DFT results

We ran LAK on r2SCAN geometries on an In atom (neighbours O at 2.05, 2.13, 2.16, 2.26 and 2.37 Å; nearest metal Ga at 2.79 Å; 2.13 Å from the defect) at an O vacancy (charge +1; the missing O was bonded to 1 In, 1 Ga and 1 Zn; nearest metals Ga at 1.9 Å, In at 2.1 Å, Zn at 2.1 Å, Zn at 3.4 Å and Ga at 3.5 Å) in amorphous mixed oxide of indium, gallium and zinc in the atomic proportions 1:2:1 (remark: a learned potential made the glass; this form is never the stable one in HSE06) and found that its s-orbital spin population in the atom's PAW sphere is 0.040 electrons, its p-orbital spin population in the atom's PAW sphere is 0.040 electrons and its d-orbital spin population in the atom's PAW sphere is 0.007 electrons.